compound	system	method	remark	result
non-crystalline In–Ga–Zn oxide with [In]:[Ga]:[Zn] = 4:1:1	O atom (bonded to 3 In and 1 Ga; to 2 In and 1 Ga without the defect; 3.38 Å from the defect) at an O vacancy (charge 0; the missing O was bonded to 2 In and 1 Ga; nearest metals In at 1.6 Å, In at 1.8 Å, Ga at 2.8 Å, In at 3.2 Å and In at 3.9 Å)	HSE06 on r2SCAN geometries	such values missed their lab check; a learned potential made the glass; includes a lasting rearrangement of the glass	¹⁷O C_Q -3.80 MHz
amorphous InGaZnO4 generated with a cooling rate of 270 K/ps	O atom (bonded to 2 Ga and 1 Zn at 1.84 to 1.99 Å), melt-quench model no. 2, without defects	r2SCAN with semicore states	such values missed their lab check; a learned potential made the glass	¹⁷O C_Q 5.46 MHz
amorphous In-Ga-Zn oxide (In:Ga:Zn = 2:1:1)	O atom (bonded to 2 In, 1 Ga and 1 Zn; 3.36 Å from the defect) at an O vacancy (charge 0; the missing O was bonded to 1 In, 1 Ga and 1 Zn; nearest metals Ga at 1.4 Å, In at 1.8 Å, Zn at 2.0 Å, In at 3.6 Å and In at 3.8 Å)	r2SCAN	such values missed their lab check; a learned potential made the glass	¹⁷O C_Q 1.11 MHz; η (EFG) 0.79
a-In-Ga-O (cation ratio In:Ga = 1:2)	O atom (bonded to 1 In and 2 Ga; to 2 In and 2 Ga without the defect; 3.05 Å from the defect) at an O vacancy holding one H (charge +1; as H on metal; the missing O was bonded to 4 In; nearest metals In at 2.1 Å, In at 2.2 Å, In at 2.3 Å, Ga at 3.3 Å and In at 3.6 Å)	HSE06 on r2SCAN geometries	such values missed their lab check; a learned potential made the glass	¹⁷O C_Q 3.55 MHz
non-crystalline In–Ga–Zn oxide with [In]:[Ga]:[Zn] = 1:3:6	O atom (bonded to 1 Ga and 3 Zn at 1.91 to 2.07 Å), melt-quench model no. 2, without defects	r2SCAN with semicore states	such values missed their lab check; a learned potential made the glass	¹⁷O C_Q -2.60 MHz
amorphous In-Zn oxide (In:Zn = 1:2)	O atom (bonded to 1 In and 3 Zn; 2.64 Å from the defect) at interstitial H (charge +1; as a hydroxyl; nearest metals Zn at 2.5 Å, In at 2.5 Å, In at 2.7 Å, In at 2.7 Å and In at 2.8 Å)	HSE06 on r2SCAN geometries	such values missed their lab check; a learned potential made the glass	¹⁷O C_Q -2.96 MHz
non-crystalline In–Ga–Zn oxide with [In]:[Ga]:[Zn] = 5:1:3	O atom (bonded to 3 In; 3.24 Å from the defect) at an O vacancy (charge +2; the missing O was bonded to 3 In and 1 Zn; nearest metals In at 2.3 Å, In at 2.7 Å, Zn at 2.7 Å, In at 2.8 Å and In at 3.4 Å)	HSE06 on r2SCAN geometries	such values missed their lab check; a learned potential made the glass; includes a lasting rearrangement of the glass	¹⁷O C_Q 4.83 MHz
a-In-Zn-O (cation ratio In:Zn = 1:5)	O atom (bonded to 1 In and 3 Zn; 3.92 Å from the defect) at interstitial H (charge -1; as H on metal; nearest metals Zn at 1.6 Å, Zn at 1.9 Å, Zn at 2.4 Å, Zn at 2.4 Å and Zn at 2.9 Å)	LAK on r2SCAN geometries	such values missed their lab check; a learned potential made the glass; usually not the lowest form at this charge; the sign means little, as η is near 1	¹⁷O C_Q 1.28 MHz